The (0001) surface of trigonal BaHfO8V2 in P-3m1 (top layer half a layer of Ba, then O, from the bulk band edges) was studied in DFT-HSE06, where its ionization potential (IP) equals 6.6 eV.
The (010) surface of monoclinic CdCu2GeSSe3 in Cm (top layer CuSe, then CuSe and, on the other side, top layer CdGeSeS, then CuSe) was studied in DFT-r2SCAN, where its surface energy averaged over both terminations equals 0.51 J/m2 and its isotropic part of the mean tensile surface stress equals 0.6 N/m.
The (100) surface of tetragonal EuGe3Rh in I4mm (top layer EuGe3Rh, then EuGe3Rh) was studied in DFT-r2SCAN, where its Eu magnetic moment (topmost sites, within atomic spheres) equals 6.82 μ_B.
Within r2SCAN with HSE06 band edges, a missing mercury atom (v_Hg) in tetragonal BCuHg2S4 in I-4 (2c site (0, 0.5, 0.25), most favorable growth conditions for this defect) is found to have a ΔHf (EF = E_VBM + Eg/2) of 0.70 eV.